Simulation summary

With r2SCAN, we obtain for a (100)-oriented NbAu surface in Cmme (3.6 Å slab) a surface formation energy of 1.8 J/m^2.
Calculations on the (100) surface of WRu4Al3 in I4/mmm (10.6 Å film) with BEEF-vdW yield a theoretical bandgap of 0.0 eV.
Calculations on V2CrB6 in P6/mmm with SevenNet-0 (machine-learned potential) yield a c44 of 29.24 GPa, a VRH Poisson's ratio of 0.404, a v_L (polycrystal) of 8.388 km s⁻¹, an isotropic aggregate V_S of 3.364 km s⁻¹ and a θ_D from elastic constants of 574.1 K.
Calculations on a neutral Au-on-Si antisite defect (Au_Si) (3-fold site) in Y2Au2Si3 in P2_1/m (28-atom supercell, elemental reference states) with HSE06 (remark: doubtful: it includes the strain energy of another functional's geometry) yield an E_form of -0.4 eV.
With LDA, we obtain for a neutral Hf vacancy (12-fold site) in Hf3Ni4Si4 in Immm (33-atom cell, from the pure elements) (remark: doubtful: it includes the strain energy of another functional's geometry) an E_form of 4.5 eV.
With mTASK, we obtain for PdCr2Te4 in I4_1/amd a DOS within ~0.4 eV of E_F of 0.476 states/eV per atom, a spin polarization near the Fermi level of -26.54 % and a maximum spin magnetic moment on a single atom of 3.687 Bohr magnetons.
With r2SCAN+D4, we obtain for a (001)-oriented Sr3In2P4 surface in Pnnm (8.6 Å slab) a theoretical bandgap of 1.0 eV.
Calculations on ordered GaAs0.5Sb0.5 in Pmn2_1 with HSE06 yield a unit-cell parameter a of 4.182 Å, a unit-cell edge length b of 16.72 Å, a cell parameter along the c axis of 5.905 Å, a density ρ of 5.406 g/cm3, an avg. NN distance r_NN of 2.511 Å and a minimum distance between any two atoms of 2.461 Å.
Calculations on a (100)-oriented ordered Rb0.8K0.2I surface in I4/mmm (10.2 Å slab) with N12 yield an E_vac − E_VBM of 5.0 eV.
With LDA, we obtain for ordered Cd0.2Zn0.8S0.6Te0.4 in Imm2 a harmonic average of the effective mass of holes over crystal directions of 0.505 mₑ.
With LDA, we obtain for Sc2CoAl4Ge2 in I4/mmm (remark: doubtful: it includes the strain energy of another functional's geometry) an E_f of -0.7 eV per atom.
With r2SCAN+SOC, we obtain for a (100)-oriented HfNb4N5 surface in I4/m (3.5 Å slab) a work function Φ of 3.4 eV.
Calculations on a Cu atom occupying a Zn lattice site (Cu_Zn) (8-fold site) in Ca5Zn3 in Fmmm (1 in every 12 substituted) with LDA (remark: doubtful: it includes the strain energy of another functional's geometry) yield a ΔE_sub of 0.5 eV.
Calculations on a (100)-oriented LaRhNiSi2 surface in P4/nmm (8.2 Å slab) with WC yield a theoretical bandgap of 0.0 eV.
With HSE06, we obtain for an Al atom occupying a Cd lattice site (Al_Cd) in Ag2CdSnSe4 in Pm (1 in every 4 substituted) a theoretical energy separation between the highest filled and lowest empty states of 0.000 eV.
With HSE06, we obtain for a neutral In vacancy (next to 3 N and 1 P) in In2Al2NP3 in P3m1 (32-atom cell) (remark: doubtful: the moment doesn't fit the electron count, so bands are partly filled on this k-mesh) a theoretical largest energy gap near the Fermi level of 0.956 eV, a theoretical energy separation between the highest filled and lowest empty states of 0.000 eV, a total spin magnetic moment of the cell of 2 Bohr magnetons and a maximum spin magnetic moment on a single atom of 0.612 Bohr magnetons.
With r2SCAN, we obtain for a (11-20)-oriented Ba2RhNi surface in R3m (6.4 Å slab) a surface formation energy of 0.7 J/m^2.
Calculations on Al substituting for Zn in Rh2Zn in I4/mmm (1 in 9) with PET-OMAD-S (machine-learned potential) yield a ΔE_sub of -1.2 eV.
With optB86b-vdW, we obtain for ordered K2.5Li0.5Sb0.5As0.5 in R3m a theoretical bandgap of 0.6 eV.
Calculations on Cs2O8IBr in I-4m2 with PBEsol yield a CBM effective mass of 0.73 mₑ.
Calculations on InGaSe2 in Pmma with r2SCAN+D4 (remark: doubtful: it includes the strain energy of another functional's geometry) yield an E_f of -0.6 eV per atom.
With r2SCAN, we obtain for the (11-20) surface of CaYPd4Al2 in P-6m2 (8.6 Å film) a work function Φ of 3.8 eV.
Calculations on a (100)-oriented Zn3SSeTe surface in Imm2 (8.1 Å slab) with r2SCAN yield an avg. NN distance r_NN of 2.386 Å, a film thickness measured between the outermost atomic centers of 6.521 Å and a minimum distance between any two atoms of 2.282 Å.
Calculations on a Sb atom occupying a Sn lattice site (Sb_Sn) (site 2 of 3) in Sn3Ge3Se5Te in P3m1 (1 in every 9 substituted) with r2SCAN yield a unit-cell parameter a of 4.066 Å, a cell parameter along the c axis of 22.28 Å, a mean dopant-site bond length (CN = 6) of 3.097 Å and a ΔV/V (per-atom volumes) of -0.542 %.
With HISS, we obtain for a (110)-oriented SrGeF6 surface in Fm-3m (5.9 Å slab) an electron affinity χ of 2.4 eV.
With r2SCAN, we obtain for a neutral P-on-Sb antisite defect (P_Sb) in Sr4SbP2 in I-42d (28-atom supercell, elemental reference states) an E_form of -0.2 eV.
With HSE06, we obtain for a neutral Pb vacancy in CaPb4S5 in I4/m (30-atom cell, from the pure elements) (remark: doubtful: it includes the strain energy of another functional's geometry) an E_form of 3.0 eV.
With PBEsol, we obtain for Hf4Ta2Al3C3 in C2/c a DOS within ~0.4 eV of E_F of 0.324 states/eV per atom.
Calculations on MgNiO3 in R-3 with TM (remark: doubtful) yield a CBM effective mass of 4.39 mₑ.
With vdW-DF-C09, we obtain for a (001)-oriented Ni5Ga6 surface in Immm (17.8 Å slab) a work function Φ of 4.6 eV.
Calculations on a (001)-oriented TlO4Br surface in Pnma (3.8 Å slab) with PBEsol yield an E_vac − E_VBM of 7.5 eV.
Calculations on an In atom occupying a Tl lattice site (In_Tl) in Tl2ZrF6 in P-3m1 (1 in every 6 substituted) with HSE12s yield a theoretical largest energy gap near the Fermi level of 4.612 eV and a theoretical energy separation between the highest filled and lowest empty states of 4.612 eV.